| Compound | Space group | Functional | Largest spin moment on one atom [μB] |
|---|---|---|---|
| LiBaV2F11 | I4/m | r²SCAN | 1.010 |
| Eu$_{2}$FeSb$_{2}$ | P6$_{3}$mc | PBE+U | 6.740 |